{"compound": "(100) GaScO3 surface", "space_group": "C2/m", "system": "d_slab = 12.7 Å", "method": "LDA", "ionization energy [eV]": 6.9}
{"compound": "aluminum vanadate (AlVO4)", "space_group": "I-4m2", "system": "(100)-oriented surface, d_slab = 7.4 Å", "method": "PBE", "ionization energy [eV]": 8.0}
{"compound": "YScAlN3", "space_group": "P3m1", "system": "(11-20) surface, 6.3 Å film", "method": "PBEsol", "ionization energy [eV]": 3.4}
{"compound": "(10-11) GeSb2Se2Te2 surface", "space_group": "R-3m", "system": "d_slab = 10.6 Å", "method": "r2SCAN", "ionization energy [eV]": 4.6}
{"compound": "aluminum monoselenide (AlSe)", "space_group": "C2/m", "system": "2D sheet, 1L", "method": "rev-vdW-DF2", "ionization energy [eV]": 5.3}
{"compound": "(010) ordered In0.75Ga0.25P surface", "space_group": "Cm", "system": "d_slab = 4.1 Å", "method": "PBEsol", "ionization energy [eV]": 5.7}
{"compound": "(11-20) ordered PbSe0.5Te0.5 surface", "space_group": "R-3m", "system": "d_slab = 4.5 Å", "method": "r2SCAN", "ionization energy [eV]": 5.0}
{"compound": "chromium sulfide bromide (CrSBr)", "space_group": "Pmmn", "system": "2D sheet, 2 layers thick", "method": "r2SCAN+rVV10", "ionization energy [eV]": 6.4}
{"compound": "MnBi2Se2Te2", "space_group": "R-3m", "system": "2D sheet, 2 layers thick", "method": "HSE06", "ionization energy [eV]": 5.7}
{"compound": "(0001) phenacite-type germanium nitride surface", "system": "d_slab = 6.2 Å", "method": "HSE06@PBE", "ionization energy [eV]": 7.0}
{"compound": "(11-20) Al2NP surface", "space_group": "P3m1", "system": "d_slab = 5.2 Å", "method": "HSEsol", "ionization energy [eV]": 5.9}
{"compound": "Al4In2Te3Se3", "system": "2D sheet", "method": "PBE+D3(BJ)", "remark": "doubtful", "ionization energy [eV]": 5.2}
{"compound": "LiLaTiO4", "space_group": "P4/nmm", "system": "(100) surface, 3.8 Å film", "method": "HSE06+D3(BJ)-ATM", "ionization energy [eV]": 6.8}
{"compound": "(110) chalcopyrite magnesium silicon arsenide surface", "space_group": "I-42d", "system": "d_slab = 12.6 Å", "method": "WC", "ionization energy [eV]": 5.2}
{"compound": "(11-20) NaNCO surface", "space_group": "R3m", "system": "d_slab = 5.2 Å", "method": "LAK", "ionization energy [eV]": 6.2}
{"compound": "(11-20) ordered In0.5Ga0.5N surface", "space_group": "P3m1", "system": "d_slab = 10.1 Å", "method": "PBEsol", "ionization energy [eV]": 5.4}
{"compound": "HfO2", "space_group": "Pca21", "system": "(100) surface, 10.4 Å film", "method": "PBE", "ionization energy [eV]": 6.9}
{"compound": "BiSb3Se3Te3", "space_group": "Cm", "system": "2D sheet, 1L", "method": "rev-vdW-DF2", "ionization energy [eV]": 5.4}
{"compound": "HfZrO4", "space_group": "P21/c", "system": "(001) surface, 5.4 Å film", "method": "revTPSS", "ionization energy [eV]": 6.7}
{"compound": "tungsten ditelluride (WTe2)", "system": "2D sheet", "method": "PBE", "ionization energy [eV]": 4.6}
{"compound": "Sn3SSe2", "space_group": "P-3m1", "system": "(10-10) surface, 14.4 Å film", "method": "LDA", "ionization energy [eV]": 4.7}
{"compound": "In2SeS", "space_group": "Pm", "system": "sheet, 1 layer", "method": "r2SCAN+D3(BJ)", "ionization energy [eV]": 6.4}
{"compound": "SnPtS4", "space_group": "P2/m", "system": "2D sheet, 1L", "method": "rev-vdW-DF2", "ionization energy [eV]": 6.4}
{"compound": "(110) SnSeS surface", "space_group": "Imma", "system": "d_slab = 5.3 Å", "method": "PBE", "ionization energy [eV]": 5.6}